DFT results

Q: What does r2SCAN give for the (110) surface of YCuO3 (space group Pnma) (ending in half a plane of O over half a plane of O and Y)?
A: The γ_surf is 1.50 J/m².

Q: What does r2SCAN give for the (010) surface of GaAlS3 (space group Cc) (ending in GaAlS3 over GaAlS3)?
A: The perpendicular relaxation of the outermost gallium atoms away from the slab's central plane is -0.21 Å and the perpendicular relaxation of the outermost aluminum atoms away from the slab's central plane is -0.30 Å.

Task: estimate the r²SCAN+rVV10 with HSE06 band edges result for Mg on La's site in La3ZnGaSe7 (space group P63) (in the growth that favours it most) (remark: further charges may be stable).
Answer: formation energy at the VBM for charge state 0 1.83 eV and formation energy at the VBM for charge state -1 2.28 eV

Task: estimate the r²SCAN with HSE06 band edges result for a Zr-for-La substitution in trigonal SnGa5La3O14 (space group P321) (remark: By its imaginary polar vibration the perfect crystal would distort at 0 K, and these numbers are for the undistorted form).
Answer: emission FWHM at room temperature for electron capture in charge state +2 0.76 eV

Q: What does r²SCAN+rVV10 give for a self-trapped hole in orthorhombic CaHAsO4·H2O (space group Pbcn)?
A: The trapping energy E_trap is 1.53 eV, the trap level above the valence band edge is 3.90 eV, the lattice deformation energy is 2.37 eV and the hopping barrier is 0.87 eV.

Task: estimate the HSE06 result for a (10-10)-oriented surface of rhombohedral AlF3 (F-terminated, with AlF beneath, from the bulk band edges).
Answer: VBM depth below vacuum 13.12 eV

Task: estimate the r2SCAN result for a (210)-oriented surface of orthorhombic CrTaP (space group Pnma) (P-terminated, with Ta beneath).
Answer: Cr magnetic moment (topmost sites, within atomic spheres) 2.50 μB

Q: What does r2SCAN give for a neutral Sn-site vacancy in Cu3Au-type SnPt3 (Sn-rich)?
A: The energy of formation is 2.29 eV.

Q: What does r2SCAN give for Al and Fe on each other's sites in AlFe2B2 MAB phase (charge: 0)?
A: The formation energy of a pair of neighbouring anti-site defects is 1.98 eV.

Task: estimate the r2SCAN result for a self-trapped hole in monoclinic RbC4N5 (space group P2_1/c).
Answer: trapping energy E_trap 0.57 eV, trap level above the valence band edge 1.53 eV, lattice deformation energy 0.96 eV and hopping barrier 0.22 eV

Task: estimate the r²SCAN with HSE06 band edges result for a Mo-site vacancy in monoclinic Mo3Bi2O12 (space group P2_1/c) (site 4e, (x, y, z) = (0.26, 0.13, 0.8), μ limit with the lowest defect E_form).
Answer: formation energy at the VBM for charge state -4 13.85 eV and formation energy at the VBM for charge state -6 18.93 eV

Q: What does HSE06 give for a P-site vacancy in monoclinic ordered Ca3SbAs0.5P0.5 (space group P2_1/c) (remark: further charges may be stable)?
A: The transition level ε(3+/2+) measured from the VBM is 0.12 eV, the transition level ε(3+/2+) measured down from the CBM is 1.57 eV, the transition level ε(2+/+) measured from the VBM is 0.76 eV and the transition level ε(2+/+) measured down from the CBM is 0.94 eV.

Task: estimate the r2SCAN result for a (101)-oriented surface of tetragonal AlFe5Ti4 (space group P4/mmm) (TiFe-terminated, with TiFe and FeAl beneath).
Answer: γ_surf 3.28 J/m²

Q: What does r²SCAN+rVV10 give for orthorhombic SnCdSCl2 (space group Cmcm)?
A: The E_above_hull is 0.0 meV/atom, the cohesion energy is 3.17 eV per atom, the density is 4.50 g cm⁻³ and the spin-orbit-corrected formation energy per atom is -1.068 eV per atom.
In the lab, SnCdSCl2 (orthorhombic) shows a density of 4.491 g/cm³ (calculated from X-ray cell).

Task: estimate the r²SCAN+rVV10 result for a (001)-oriented surface of orthorhombic HgCs3Cl5 (space group Pnma) (Cl-terminated, with Cs beneath, from the bulk band edges).
Answer: VBM depth below vacuum 6.50 eV

Task: estimate the r²SCAN+rVV10 with HSE06 band edges result for a Sb-for-Te substitution in orthorhombic Cs2Te2 (space group Pbam) (at the chemical potential limit most favorable to the defect).
Answer: formation energy at the VBM for charge state +1 0.84 eV, formation energy at the VBM for charge state 0 0.89 eV and formation energy at the VBM for charge state -1 1.79 eV

Q: What does r²SCAN with HSE06 band edges give for S on O's site in Sn3O4 (space group P42/mbc) (site 8h at 0.1 0.62 0, in the growth that favours it most)?
A: The formation energy at the VBM for charge state 0 is 1.05 eV.

Q: What does HSE06 give for S migration by the vacancy mechanism in HfO2 (polar orthorhombic, on O's site, paired with a vacancy of O, charge 0) (remark: At the highest saddle the closed shell isn't the lowest electronic state; In earlier runs, with structures that HSE06 relaxed itself, its barrier was 2.83 eV, so r2SCAN's may not suit this or the later methods; this method missed its lab check)?
A: The migration energy along the [1 0 0] direction is 2.94 eV.

Q: What does r²SCAN with HSE06 band edges give for interstitial H in orthorhombic Hf2N2S (space group Immm)?
A: The transition level ε(+/−) measured from the VBM is 2.02 eV and the transition level ε(+/−) measured down from the CBM is 1.18 eV.

Task: estimate the r²SCAN+rVV10 result for a random alloy of SbBiSe3 (space group Pnma).
Answer: mixing energy per atom (ΔE_mix) 0.9 meV/atom, interaction parameter of mixing Ω_mix 0.009 eV per shared site, density 6.69 g cm⁻³ and relative volume deviation from Vegard's law 0.3 %

Task: estimate the r²SCAN+rVV10 with HSE06 band edges result for interstitial W in 3R-WS2 (space group R3m) (remark: further charges may be stable).
Answer: luminescence band width at room temperature for capture of a hole by the defect with charge 0 0.21 eV

Q: What does r2SCAN give for the (21-30) surface of 6H-ZnSe (space group P63mc) (ending in half a plane of ZnSe over ZnSe, from the bulk band edges)?
A: The EA is 4.07 eV.
Experimentally, ZnSe (cubic, F-43m) has an electron affinity of 4.09 eV.

Q: What does r2SCAN give for a (103)-oriented surface of tetragonal ZrMg7 (space group I4/mmm) (Mg-terminated, with Mg and Mg beneath)?
A: The E_vac − E_F is 3.52 eV.

Task: estimate the r²SCAN with HSE06 band edges result for a Mo-for-Sn substitution in rutile SnO2 (space group P4_2/mnm) (remark: further charges may be stable).
Answer: unpaired electron count at charge +2 0.00 and unpaired electron count at charge +1 1

Task: estimate the r2SCAN result for a (100)-oriented surface of post-perovskite IrCaO3 (IrCaO3-terminated, with IrCaO3 beneath).
Answer: perpendicular relaxation of the outermost iridium atoms away from the slab's central plane -0.05 Å and perpendicular relaxation of the outermost calcium atoms away from the slab's central plane 0.05 Å

Task: estimate the r2SCAN result for the Al–N complex (Al_Ga–N_O) in monoclinic Ga2O3.
Answer: binding energy of the complex (Al_Ga⁰ + N_O⁺ ⇌ (Al_Ga-N_O)⁺, energy cost of separating the pair) -0.08 eV, binding energy of the complex (Al_Ga⁰ + N_O⁰ ⇌ (Al_Ga-N_O)⁰, energy cost of separating the pair) -0.12 eV and binding energy of the complex (Al_Ga⁰ + N_O⁻ ⇌ (Al_Ga-N_O)⁻, energy cost of separating the pair) -0.17 eV

Q: What does r²SCAN with HSE06 band edges give for an Y-for-Ba substitution in rhombohedral Ba2NH (space group R-3m) (remark: further charges may be stable)?
A: The transition level ε(+/0) measured down from the CBM is 0.00 eV.

Task: estimate the r2SCAN result for a dilute Zr solute in cubic Ti3AlN4 (space group Pm-3m) (remark: it replaces Al; with a chemical potential of -2.23 eV for the replaced atom).
Answer: ΔH_sol (elemental solute reference) -4.88 eV

Q: What does r²SCAN with HSE06 band edges give for Ba2InTaO6 (space group Fm-3m)?
A: The p-type pinning energy E_pin(p) − E_VBM is 1.25 eV and the depth of the n-type pinning level below E_C is 1.81 eV.

Task: estimate the r²SCAN+rVV10 with HSE06 band edges result for F on S's site in SiSeS (space group P21/c) (in the growth that favours it most).
Answer: formation energy at the VBM for charge state +1 0.16 eV, formation energy at the VBM for charge state 0 1.70 eV and formation energy at the VBM for charge state -1 3.87 eV

Q: What does r2SCAN give for a dilute As solute in GaTi2C MAX phase (remark: it replaces Ga; with a chemical potential of -0.89 eV for the replaced atom)?
A: The ΔH_sol (elemental solute reference) is -1.84 eV.

Q: What does r²SCAN+rVV10 give for cubic SnPb3Te4 (space group Pm-3m)?
A: The formation energy is -0.43 eV per atom.